Simulation summary

Q: What does DFT-r2SCAN give for La2YAgS5 (Cmc21) (at 300 K)?
A: The lattice thermal conductivity along the a axis within a single 100 nm grain is 1.1 W m-1 K-1, the lattice thermal conductivity along the b axis within a single 100 nm grain is 0.52 W m-1 K-1 and the lattice thermal conductivity along the c axis within a single 100 nm grain is 0.52 W m-1 K-1.

Q: What does DFT-r2SCAN give for danburite (CaSi₂B₂O₈) (at 300 K)?
A: The lattice thermal conductivity along the a axis within a single 100 nm grain is 4.6 W m-1 K-1, the lattice thermal conductivity along the b axis within a single 100 nm grain is 5.1 W m-1 K-1 and the lattice thermal conductivity along the c axis within a single 100 nm grain is 4.5 W m-1 K-1.

Q: What does DFT-r2SCAN give for Lu6IrO12 (R-3) (at 300 K)?
A: The lattice thermal conductivity along the a axis within a single 100 nm grain is 2.5 W m-1 K-1, the lattice thermal conductivity along the b axis within a single 100 nm grain is 2.5 W m-1 K-1 and the lattice thermal conductivity along the c axis within a single 100 nm grain is 3.3 W m-1 K-1.

Task: estimate the r2SCAN+U result for FeCrV₄O₁₂ (C2) (at 600 K).
Answer: lattice thermal conductivity along the a axis within a single 100 nm grain 1.5 W m-1 K-1, lattice thermal conductivity along the b axis within a single 100 nm grain 1.9 W m-1 K-1 and lattice thermal conductivity along the c axis within a single 100 nm grain 2.3 W m-1 K-1

Q: What does DFT-r2SCAN give for MnPtPaO6 (C2/c) (at 300 K)?
A: The lattice thermal conductivity along the a axis within a single 100 nm grain is 4.7 W m-1 K-1, the lattice thermal conductivity along the b axis within a single 100 nm grain is 3.3 W m-1 K-1 and the lattice thermal conductivity along the c axis within a single 100 nm grain is 3.5 W m-1 K-1.

Task: estimate the DFT-r2SCAN result for monazite-type yttrium phosphate (at 300 K).
Answer: lattice thermal conductivity along the a axis within a single 100 nm grain 3.2 W m-1 K-1, lattice thermal conductivity along the b axis within a single 100 nm grain 3.1 W m-1 K-1 and lattice thermal conductivity along the c axis within a single 100 nm grain 3.1 W m-1 K-1

Q: What does r2SCAN+rVV10 give for Pt₂IrO₆ (C2/m) (at 600 K)?
A: The lattice thermal conductivity along the a axis within a single 100 nm grain is 23 W m-1 K-1, the lattice thermal conductivity along the b axis within a single 100 nm grain is 40 W m-1 K-1 and the lattice thermal conductivity along the c axis within a single 100 nm grain is 18 W m-1 K-1.

Task: estimate the DFT-r2SCAN result for SrGeOSe2 (P212121) (at 300 K).
Answer: lattice thermal conductivity along the a axis within a single 100 nm grain 1.2 W m-1 K-1, lattice thermal conductivity along the b axis within a single 100 nm grain 0.65 W m-1 K-1 and lattice thermal conductivity along the c axis within a single 100 nm grain 0.65 W m-1 K-1

Task: estimate the r2SCAN+U result for ZnNiPtO₄ (Imma) (at 600 K).
Answer: lattice thermal conductivity along the a axis within a single 100 nm grain 6.2 W m-1 K-1, lattice thermal conductivity along the b axis within a single 100 nm grain 11 W m-1 K-1 and lattice thermal conductivity along the c axis within a single 100 nm grain 6.4 W m-1 K-1

Q: What does r2SCAN+U give for CaV(CO₃)₂ (R3̄) (at 300 K)?
A: The lattice thermal conductivity along the a axis within a single 100 nm grain is 5.8 W m-1 K-1, the lattice thermal conductivity along the b axis within a single 100 nm grain is 5.8 W m-1 K-1 and the lattice thermal conductivity along the c axis within a single 100 nm grain is 4.7 W m-1 K-1.

Task: estimate the DFT-r2SCAN result for Zn₃CrN₄ (Pmn2₁) (at 600 K).
Answer: lattice thermal conductivity along the a axis within a single 100 nm grain 5.8 W m-1 K-1, lattice thermal conductivity along the b axis within a single 100 nm grain 5.3 W m-1 K-1 and lattice thermal conductivity along the c axis within a single 100 nm grain 6.6 W m-1 K-1

Task: estimate the r2SCAN+U result for AgMgCrF6 (P-31c) (at 300 K).
Answer: lattice thermal conductivity along the a axis within a single 100 nm grain 2.4 W m-1 K-1, lattice thermal conductivity along the b axis within a single 100 nm grain 2.4 W m-1 K-1 and lattice thermal conductivity along the c axis within a single 100 nm grain 1.1 W m-1 K-1

Task: estimate the DFT-r2SCAN result for RhSbS₃ (Pnma) (at 300 K).
Answer: lattice thermal conductivity along the a axis within a single 100 nm grain 1.4 W m-1 K-1, lattice thermal conductivity along the b axis within a single 100 nm grain 8.2 W m-1 K-1 and lattice thermal conductivity along the c axis within a single 100 nm grain 1.2 W m-1 K-1

Task: estimate the DFT-r2SCAN result for Na₂S₅ (sodium pentasulfide) (Pnma) (at 300 K).
Answer: lattice thermal conductivity along the a axis within a single 100 nm grain 0.77 W m-1 K-1, lattice thermal conductivity along the b axis within a single 100 nm grain 0.74 W m-1 K-1 and lattice thermal conductivity along the c axis within a single 100 nm grain 0.79 W m-1 K-1

Task: estimate the r2SCAN+rVV10 result for Ba2SiS4 (Pnma) (at 300 K).
Answer: lattice thermal conductivity along the a axis within a single 100 nm grain 0.50 W m-1 K-1, lattice thermal conductivity along the b axis within a single 100 nm grain 0.57 W m-1 K-1 and lattice thermal conductivity along the c axis within a single 100 nm grain 0.37 W m-1 K-1

Q: What does r2SCAN+U give for BaMn(CO₃)F₂ (P6₃/m) (at 300 K)?
A: The lattice thermal conductivity along the a axis within a single 100 nm grain is 1.2 W m-1 K-1, the lattice thermal conductivity along the b axis within a single 100 nm grain is 1.2 W m-1 K-1 and the lattice thermal conductivity along the c axis within a single 100 nm grain is 1.3 W m-1 K-1.

Task: estimate the r2SCAN+rVV10 result for CsPO₂S (P1̄) (at 300 K).
Answer: lattice thermal conductivity along the a axis within a single 100 nm grain 0.45 W m-1 K-1, lattice thermal conductivity along the b axis within a single 100 nm grain 0.35 W m-1 K-1 and lattice thermal conductivity along the c axis within a single 100 nm grain 0.42 W m-1 K-1

Task: estimate the r2SCAN+U+rVV10 result for NiAl₂Cl₈ (nickel tetrachloroaluminate) (C2/c) (at 300 K).
Answer: lattice thermal conductivity along the a axis within a single 100 nm grain 0.87 W m-1 K-1, lattice thermal conductivity along the b axis within a single 100 nm grain 0.46 W m-1 K-1 and lattice thermal conductivity along the c axis within a single 100 nm grain 1.5 W m-1 K-1

Q: What does r2SCAN+rVV10 give for Ga₂Te₃ (gallium(III) telluride) (Cc) (at 300 K)?
A: The lattice thermal conductivity along the a axis within a single 100 nm grain is 2.1 W m-1 K-1, the lattice thermal conductivity along the b axis within a single 100 nm grain is 1.5 W m-1 K-1 and the lattice thermal conductivity along the c axis within a single 100 nm grain is 2.3 W m-1 K-1.

Q: What does DFT-r2SCAN give for Pr₂O₂S (praseodymium oxysulfide) (P3̄m1) (at 600 K)?
A: The lattice thermal conductivity along the a axis within a single 100 nm grain is 5.1 W m-1 K-1, the lattice thermal conductivity along the b axis within a single 100 nm grain is 5.1 W m-1 K-1 and the lattice thermal conductivity along the c axis within a single 100 nm grain is 2.9 W m-1 K-1.

Task: estimate the r2SCAN+rVV10 result for La3AgSnSe7 (P63) (at 600 K).
Answer: lattice thermal conductivity along the a axis within a single 100 nm grain 0.53 W m-1 K-1, lattice thermal conductivity along the b axis within a single 100 nm grain 0.53 W m-1 K-1 and lattice thermal conductivity along the c axis within a single 100 nm grain 0.67 W m-1 K-1

Task: estimate the r2SCAN+rVV10 result for CsNdCdTe₃ (Cmcm) (at 300 K).
Answer: lattice thermal conductivity along the a axis within a single 100 nm grain 1.1 W m-1 K-1, lattice thermal conductivity along the b axis within a single 100 nm grain 0.33 W m-1 K-1 and lattice thermal conductivity along the c axis within a single 100 nm grain 0.78 W m-1 K-1

Q: What does r2SCAN+U give for manganese cordierite Mn₂Al₄Si₅O₁₈ (at 600 K)?
A: The lattice thermal conductivity along the a axis within a single 100 nm grain is 2.3 W m-1 K-1, the lattice thermal conductivity along the b axis within a single 100 nm grain is 2.2 W m-1 K-1 and the lattice thermal conductivity along the c axis within a single 100 nm grain is 2.9 W m-1 K-1.

Task: estimate the r2SCAN+rVV10 result for RbEu₂Br₅ (I4/mcm) (at 300 K).
Answer: lattice thermal conductivity along the a axis within a single 100 nm grain 0.75 W m-1 K-1, lattice thermal conductivity along the b axis within a single 100 nm grain 0.75 W m-1 K-1 and lattice thermal conductivity along the c axis within a single 100 nm grain 0.29 W m-1 K-1

Task: estimate the DFT-r2SCAN result for ordered ZnSn₀.₅Si₀.₅P₂ (I4̄) (at 600 K).
Answer: lattice thermal conductivity along the a axis within a single 100 nm grain 4.7 W m-1 K-1, lattice thermal conductivity along the b axis within a single 100 nm grain 4.7 W m-1 K-1 and lattice thermal conductivity along the c axis within a single 100 nm grain 4.1 W m-1 K-1

Task: estimate the r2SCAN+U+rVV10 result for CsTi₂Cl₇ (P2₁/m) (at 600 K).
Answer: lattice thermal conductivity along the a axis within a single 100 nm grain 0.27 W m-1 K-1, lattice thermal conductivity along the b axis within a single 100 nm grain 0.76 W m-1 K-1 and lattice thermal conductivity along the c axis within a single 100 nm grain 0.35 W m-1 K-1

Q: What does r2SCAN+rVV10 give for CsAuSe₃ (C2/c) (at 300 K)?
A: The lattice thermal conductivity along the a axis within a single 100 nm grain is 0.74 W m-1 K-1, the lattice thermal conductivity along the b axis within a single 100 nm grain is 0.32 W m-1 K-1 and the lattice thermal conductivity along the c axis within a single 100 nm grain is 0.54 W m-1 K-1.

Q: What does DFT-r2SCAN give for LaAuO₂ (Immm) (at 300 K)?
A: The lattice thermal conductivity along the a axis within a single 100 nm grain is 4.4 W m-1 K-1, the lattice thermal conductivity along the b axis within a single 100 nm grain is 4.2 W m-1 K-1 and the lattice thermal conductivity along the c axis within a single 100 nm grain is 7.1 W m-1 K-1.

Task: estimate the r2SCAN+U result for BaFe2(PO4)2 (P1) (at 300 K).
Answer: lattice thermal conductivity along the a axis within a single 100 nm grain 2.9 W m-1 K-1, lattice thermal conductivity along the b axis within a single 100 nm grain 3.0 W m-1 K-1 and lattice thermal conductivity along the c axis within a single 100 nm grain 1.5 W m-1 K-1

Q: What does DFT-r2SCAN give for CdZnS2 (Cm) (at 300 K)?
A: The lattice thermal conductivity along the a axis within a single 100 nm grain is 3.5 W m-1 K-1, the lattice thermal conductivity along the b axis within a single 100 nm grain is 5.2 W m-1 K-1 and the lattice thermal conductivity along the c axis within a single 100 nm grain is 4.0 W m-1 K-1.

Q: What does DFT-r2SCAN give for CaPdSeO₆ (P312) (at 300 K)?
A: The lattice thermal conductivity along the a axis within a single 100 nm grain is 12 W m-1 K-1, the lattice thermal conductivity along the b axis within a single 100 nm grain is 12 W m-1 K-1 and the lattice thermal conductivity along the c axis within a single 100 nm grain is 4.0 W m-1 K-1.

Q: What does DFT-r2SCAN give for CaMgGe₂O₆ (C2/c) (at 600 K)?
A: The lattice thermal conductivity along the a axis within a single 100 nm grain is 2.4 W m-1 K-1, the lattice thermal conductivity along the b axis within a single 100 nm grain is 2.1 W m-1 K-1 and the lattice thermal conductivity along the c axis within a single 100 nm grain is 3.4 W m-1 K-1.